Calculated properties

formula  space group  case  functional  remark  result
zirconium nitride  Fm-3m  S randomly substituted for N, N-site fraction 24%, overall site fraction 12.0/100  DFT-PBEsol  -  typical nearest-neighbour S–S separation 3.17 angstrom; typical interatomic distance from sulfur to the closest nitrogen atom 3.27 angstrom; typical interatomic distance from sulfur to the closest zirconium atom 2.46 angstrom; typical nearest-neighbour N–N separation 3.23 angstrom; typical interatomic distance from nitrogen to the closest zirconium atom 2.22 angstrom; typical nearest-neighbour Zr–Zr separation 3.07 angstrom
glassy Nb2O5  -  reaction Nb-O + NH3 → Nb-NH2 + H-O of one molecule with one Nb-O bond, one representative site, d(Nb–O) = 2.05 Å, ∠Nb–O–Nb = 110°, attacked Nb bound to 7 O, leaving O to 2 Nb  transition-state theory on r²SCAN+rVV10  not checked against measurements; a learned potential made the glass; other bonds change too; includes the molecule's move from another atom, where it may react more easily; the attacked bond doesn't fully break; no tunnelling or back reaction  base-10 logarithm of the ZPE-inclusive rate prefactor in s⁻¹ at 25 °C 14.8; base-10 logarithm of the ZPE-inclusive rate prefactor in s⁻¹ at 400 °C 13.4; base-10 logarithm of the ZPE-inclusive rate prefactor in s⁻¹ at 900 °C 13.0
bare NiSi(010), in the setting Pnma, whose b is the shortest axis  -  N atom (in C3H10NSi; bonded to H and Si, and to Si of the surface) of reacted SiMe3(NHSiMe3) (split into C3H9Si (on Si) and C3H10NSi (on Si)), coverage 0.44 per nm²  r²SCAN+rVV10  the thin slab distorts; the surface is metastable, as it has a lower form; other products may be lower  d(N–H) 1.01 angstrom; d(N–Si) 1.75 angstrom; distance from adsorbate N to the bonded surface Si atom 1.72 angstrom; vertical distance above the highest heavy atom of the adsorbate-free surface 1.8 angstrom
the gas-phase dissociative electron attachment e⁻ + TeCl(OSiMe3) → TeCl + OSiMe3⁻  -  -  CCSD(T)//ωB97X-D3(BJ)  not checked against measurements  thermochemical onset at 0 K -0.10 eV
ZrCp(NMe2)3 adsorbed on amorphous HfO2 with 6.7 F per nm²  -  adsorbed as the whole molecule, 0.84 per square nanometre  r²SCAN+rVV10  not checked against measurements; one small patch, and a learned potential made the glass; the surface is metastable, as it has a lower form  adsorption energy, defined as E(adsorbate/surface) − E(surface) − E(free adsorbate) -2.56 eV
Mg substituting for W at the (211) twin boundary in C11b WSi2  -  one solute atom per 0.85 nm²  RPBE  not checked against measurements  solute segregation energy to the energetically preferred site from a substitutional site in bulk WSi2 (negative if bound) -1.01 eV
the reaction AlH3(N(CH3)3)* → AlH2(N(CH3)3)* + H* on Mo(110) precovered with 2.9 (CH3)3CN per nm²  -  1.75 nm² cell  r²SCAN+rVV10//rev-vdW-DF2  the same calculation in rev-vdW-DF2 missed its lab check on clean surfaces' barriers  transition-state energy relative to the gas-phase reactant -2.88 eV
a-In–Ga–Zn–O with cation ratio In:Ga:Zn = 5:1:6  -  Zn atom (bonded to 4 O; 3.08 Å from the defect) at an O vacancy holding two H (charge +2; as one H on metal and a hydroxyl; the missing O was bonded to 1 In and 2 Zn; nearest metals Zn at 1.9 Å, Zn at 2.0 Å, In at 2.2 Å, Zn at 2.7 Å and Zn at 3.1 Å)  HSE06 on r²SCAN geometries  such values missed their lab check; a learned potential made the glass  ⁶⁷Zn quadrupole coupling constant (C_Q) 22.8 MHz
subsurface interstitial H under the N-terminated ε-TaN(10-11) surface  -  1.2 H atoms/nm², most stable site 2.15 to 4.3 Å deep  rev-vdW-DF2  -  maximum host-atom displacement Δr_max 0.04 angstrom; lattice distortion energy of the host 0.07 eV
alpha-alumina  -  point defect Zr_Al, 1 × 10²⁰ cm⁻³ neutral defects, each with 1 unpaired spin  PBEsol (partly with r²SCAN force constants) + T-matrix and Boltzmann transport  the same calculation in r2SCAN missed its lab check; leaves out scattering by the defect's spin or reorientation; sensitive to a small gap between the defect's levels  average phonon-defect relaxation rate 1/τ at 2 THz, mass mismatch only 0.58 ns⁻¹; average phonon-defect relaxation rate 1/τ at 3 THz, mass mismatch only 4.4 ns⁻¹; average phonon-defect relaxation rate 1/τ at 4 THz, mass mismatch only 30 ns⁻¹; average phonon-defect relaxation rate 1/τ at 6 THz, mass mismatch only 170 ns⁻¹; average phonon-defect relaxation rate 1/τ at 8 THz, mass mismatch only 76 ns⁻¹; average phonon-defect relaxation rate 1/τ at 12 THz, mass mismatch only 37 ns⁻¹
W(CH3)6 + N2H4 → W(NH2NH)(CH3)5 + CH4 (gas-phase protonolysis)  -  -  PW6B95-D3(BJ)//ωB97X-D3(BJ)  the same calculation in ωB97M-V missed its lab check on activation energies  enthalpy of activation at 298 K (singlet pathway, from separated reactants) 51.3 kJ/mol
amorphous Al2O3 layer between (110)-oriented molybdenum electrodes with an additional 6.2 oxygen atoms per square nanometre  -  Al atom (bonded to 3 O at 1.72 to 1.77 Å and 1 C at 1.89 Å; bonded to the added C; 2.8 Å into the amorphous Al2O3 from the electrode's outer plane) at C on O's site (0.9 Å outside the electrode's outer plane) in a stack  LAK ΔSCF on r²SCAN geometries  atoms' shifts narrowly missed their lab check; one small model of the interface; the stack has a lower, rebuilt form; includes a wider rearrangement of the stack; atoms move off their sites; the shift's zero is unsure by a few tenths of an eV; the frozen core made Al's shifts 12% off in test molecules  Al 2p BE shift (reference: mean peak position in defect-free amorphous Al2O3, 3–5.5 Å from the metal) -1.87 eV